Compound; Space group; Method; Highest electromechanical coupling k² in the thickness-shear mode [%]; Largest effective transverse piezoelectric coefficient of a clamped film [C m⁻²]; Maximum harvesting FOM (e_31,f)²/(ε_0ε_r) [GPa]
InGaTeSe; P3m1; r2SCAN+rVV10 and r2SCAN; 2.9; 0.50; 2.3
ScGe2TaO8; I-4m2; r²SCAN; 2.7; 0.78; 4.1
Re2PbO8; P31m; r²SCAN; 15.4; 0.62; 2.7
CdMgSe2; R3m; r2SCAN+rVV10 and r2SCAN; 3.3; 0.26; 0.96
Rb3SbS3; P2_13; r2SCAN+rVV10 and r2SCAN; 0.3; 0.04; 0.03
SnAuLa3S7; P6_3; r²SCAN; 8.0; 0.91; 4.7
CuYSeS; P3m1; r²SCAN; 1.2; 0.27; 0.53
ZnCdTe2; P3m1; r2SCAN+rVV10 and r2SCAN; 1.6; 0.23; 0.6
Cu3SbS3; P212121; r²SCAN; 1.5; 0.22; 0.48
ZrOSe; P2_13; r²SCAN; 1.1; 0.39; 0.89
Zn4TeSe3; P-43m; r2SCAN+rVV10 and r2SCAN; 0.0; 0.01; 0
Al2MgSe4; I-4; r2SCAN+rVV10 and r2SCAN; 2.0; 0.23; 0.76
RbCu2VS4; Ama2; r²SCAN; 4.6; 0.29; 1.1
MgBa2AsP; Cmc2_1; r2SCAN+rVV10 and r2SCAN; 6.6; 0.60; 2.6
InBiO3; R3c; r²SCAN; 58.1; 5.27; 53.4
AlIn3Sb4; P-43m; r2SCAN+rVV10 and r2SCAN; 0.3; 0.10; 0.1
Zn2HgMgSe4; I-42m; r2SCAN+rVV10 and r2SCAN; 2.2; 0.26; 0.7
MgCa2AsP; Cmc2_1; r²SCAN; 2.1; 0.42; 1.4
BeP2; P4_12_12; r²SCAN; 0.0; 0.00; 0
Cr2AuAgSe4; P-6m2; r2SCAN and PBEsol+U; 0.0; 0.04; 0.02
AlSrGeH; P3m1; r²SCAN; 2.0; 0.37; 0.88
melilite-type Be2Dy2GeO7; -; r²SCAN; 0.7; 0.30; 0.79
AlZn2AgO4; I-42m; r²SCAN; 9.5; 0.76; 7.0
Cr2MnCoO6; R3; r2SCAN+U and HSE06; 0.7; 0.43; 1.8